{"formula": "a-In-Ga-O (cation ratio In:Ga = 1:5)", "case": "O atom (bonded to 3 Ga; 2.82 Å from the defect) at interstitial H (charge -1; as a hydroxyl; nearest metals Ga at 2.5 Å, Ga at 2.5 Å, Ga at 2.6 Å, Ga at 2.6 Å and Ga at 2.9 Å)", "xc": "r2SCAN", "remark": "not checked against measurements; a learned potential made the glass; metals trap two of the electrons, and in HSE06 such forms are almost never as stable as charge +1; includes a lasting rearrangement of the glass; without the cell's charged background, about 0.2 eV higher per unit of positive charge; with the core hole its sign may differ", "initial-state chemical shift of the O 1s binding energy from its mean in the defect-free film [eV]": 0.06, "initial-state chemical shift of the O 1s XPS binding energy from the same atom's defect-free value [eV]": -0.10}
{"formula": "SiCl(CH2)(CH3)2 + CH4 abstraction channel of the gas-phase SiCl(CH3)3 + CH3 reaction", "xc": "transition-state theory with Eckart tunneling on r²SCAN-D4//ωB97X-D3(BJ)", "base-10 logarithm of the limiting high-pressure rate constant k_∞ in cm³ molecule⁻¹ s⁻¹ at 100 °C": -17.1, "base-10 logarithm of the limiting high-pressure rate constant k_∞ in cm³ molecule⁻¹ s⁻¹ at 200 °C": -16.3, "base-10 logarithm of the limiting high-pressure rate constant k_∞ in cm³ molecule⁻¹ s⁻¹ at 300 °C": -15.7, "base-10 logarithm of the limiting high-pressure rate constant k_∞ in cm³ molecule⁻¹ s⁻¹ at 400 °C": -15.3}
{"formula": "Ti diffusion along the Σ7 (21-30)[0001] symmetric tilt grain boundary in hcp Ru", "xc": "RPBE", "remark": "the same calculation in r2SCAN missed its lab check; may depend on the cell's width", "total activation energy for diffusion along [0001] [eV]": 2.68, "activation energy difference relative to bulk diffusion, along the easiest direction [eV]": -2.05, "activation energy in the easiest direction minus the bulk value, plus the segregation energy [eV]": -2.98}
{"formula": "beta-Ga2O3", "sg": "C2/m", "case": "defect pair of an O vacancy and a Ca atom occupying a Ga lattice site, charge 0, spin 1/2, on the O site with 3 Ga at a mean 1.91 Å and the Ga site with 6 O at a mean 2.00 Å, about C1 symmetry, nucleus: O with 3 Ga at 1.85 to 1.97 Å, 1.85 Å from the atom with the most spin", "xc": "r²SCAN on HSE06 geometries", "remark": "this charge is never the stable one", "nuclear quadrupole coupling constant of ¹⁷O [MHz]": 6.40, "atomic spin population (Voronoi partitioning) [electrons]": 0.070}
{"formula": "H–Si(100)(2×1) with one Si–H bond per dimer atom", "case": "band of the Si-Cl stretch of Cl bonded to Si (one mode per cell) at the reacting site after the step Si-H* + HfCl4 → Si-Cl* + HfHCl3, supercell cross-section 1.2 nm²", "xc": "r²SCAN+rVV10", "remark": "the product may have lower forms", "ν̃_harm [cm⁻¹]": 523}
{"formula": "GaP", "sg": "F-43m", "case": "primary P recoil, 144-atom simulation box at 0 K, one trajectory at recoil energy 15.7 eV, 4 bonded Ga neighbours, knock-on along [1 0.08 0.09] at 55° to the direction towards one of them, Ga atom 4.3 Å forward along the recoil axis and 1.4 Å off it", "xc": "r²SCAN molecular dynamics", "kinetic energy of the primary knock-on atom at 435.12 fs [eV]": 0.13, "kinetic energy of the primary knock-on atom at 654.26 fs [eV]": 0.44}
{"formula": "non-crystalline In–Ga–Zn oxide with [In]:[Ga]:[Zn] = 1:3:6", "case": "Ga atom (bonded to 4 O; 3.51 Å from the defect) at an O vacancy (charge +2; the missing O was bonded to 2 Ga and 1 Zn; nearest metals Ga at 1.6 Å, Ga at 2.0 Å, Zn at 2.4 Å, Ga at 3.3 Å and Zn at 3.3 Å)", "xc": "HSE06 on r²SCAN geometries", "remark": "such values missed their lab check; a learned potential made the glass; includes a lasting rearrangement of the glass", "gallium-71 quadrupolar coupling C_Q [MHz]": 16.0}
{"formula": "InGaZnO4", "sg": "P2/m", "case": "defect pair of a N atom occupying an O lattice site and a Li atom occupying a Zn lattice site, ordered cations, at the O site with nearest neighbours 2 Ga + 2 Zn (d_avg = 2.03 Å), spin moment 1 μB in the +1 charge state and 0 μB in the 0 charge state", "xc": "DD-r²SCAN", "remark": "one charge is never the lowest (negative U); such values missed their lab check", "PL FWHM (0 K, hole capture, initial charge 0) [eV]": 0.50}
{"formula": "wurtzite AlN", "case": "defect pair of a Ti atom occupying an Al lattice site and a C atom occupying a N lattice site, q = +1, S = 1/2, approximately C_3v symmetry", "xc": "PBEsol on HSE06 geometries", "integrated spin density summed over all Al sites [electrons]": 0.04, "integrated spin density summed over all C sites [electrons]": 0.51, "integrated spin density summed over all N sites [electrons]": 0.27, "integrated spin density summed over all Ti sites [electrons]": 0.18}
{"formula": "Zr at the coincidence interface of Mo(110) with two sheets of graphene", "case": "substituting on the most open Mo site, one solute atom per 1.12 nm², matched at 16:22 surface cells, rotated by 6.2°, graphene strained by -0.1% and -2.6%", "xc": "r²SCAN+rVV10", "remark": "not checked against measurements; an idealized interface, with no sites tried inside the graphene", "dopant or impurity segregation energy, bulk Mo substitutional site as zero (negative if trapped) [eV]": -1.79}
{"formula": "3-layer stack of α-In2Se3 (fourfold side down) in AbBcA CaAbC BcCaB stacking", "case": "site order: bottom to top, uppercase = anion", "xc": "LDA", "remark": "not checked against measurements; rough, as the gap is nearly or fully closed", "change in electrostatic potential from the bottom vacuum to the top vacuum [mV]": -2491.5, "2D electric polarization along the upward surface normal [pC/m]": -22.06}
{"formula": "wurtzite-phase AlN(0001) film with top and bottom WSi2(110) electrodes shorted together", "case": "8 cation planes thick, tetragonal WSi2 strained to fit the film, abrupt single-domain model, polarized from bottom to top, with one N vacancy in the outermost layer at the bottom interface, one per 75 Å², neutral cell", "xc": "r²SCAN+rVV10", "remark": "not checked against measurements; an electrode reconstructed", "relaxed d_min(vac–Si) [Å]": 1.37, "relaxed d_min(vac–N) [Å]": 2.78, "relaxed d_min(vac–Al) [Å]": 1.89}
{"formula": "the reaction CH3OH* → CH2OH* + H* on Mo(110) precovered with 8.0 O per nm²", "case": "1.12 nm² cell", "xc": "harmonic transition-state theory on RPBE//rev-vdW-DF2", "remark": "any barrier to entering the layer is left out", "log₁₀ of the reaction probability per gas-surface collision at 300 °C, without blocking by the layer": -14.5}
{"formula": "a-In-Zn-O (cation ratio In:Zn = 2:1)", "case": "In atom (bonded to 6 O and 1 H; to 6 O without the defect; 2.11 Å from the defect) at interstitial H (charge -1; as H on metal; nearest metals Zn at 1.7 Å, In at 2.1 Å, In at 2.2 Å, In at 3.0 Å and In at 3.0 Å)", "xc": "LAK on r²SCAN geometries", "remark": "such values missed their lab check, which had only other elements; a learned potential made the glass; usually not the lowest form at this charge; the sign means little, as η is near 1", "¹¹⁵In NQCC (C_Q) [MHz]": 103}
{"formula": "TiAl", "sg": "P4/mmm", "case": "freestanding 1.39-nm-thick (111)-oriented thin film, slab of 6 atomic layers, T = 300 K, current in the [1-10] direction, Miller indices based on the 4-atom cell", "xc": "PBEsol on rescaled r²SCAN geometries", "remark": "not checked against measurements; a lower magnetic state may have been missed", "ballistic Landauer conductance per unit width at μ − E_F = -0.2 eV [G₀/nm]": 11.1, "ballistic Landauer conductance per unit width at μ − E_F = -0.1 eV [G₀/nm]": 11.0, "ballistic Landauer conductance per unit width at μ − E_F = +0.1 eV [G₀/nm]": 10.2, "ballistic Landauer conductance per unit width at μ − E_F = +0.2 eV [G₀/nm]": 9.60}
{"formula": "amorphous Ga-Zn oxide (Ga:Zn = 1:2)", "case": "Zn atom (bonded to 4 O at 1.94 to 2.03 Å), defect-free, quenched sample 4", "xc": "r2SCAN", "remark": "such values missed their lab check; a learned potential made the glass; the sign means little, as η is near 1", "⁶⁷Zn quadrupole coupling constant (C_Q) [MHz]": 15.6, "η (EFG)": 0.98}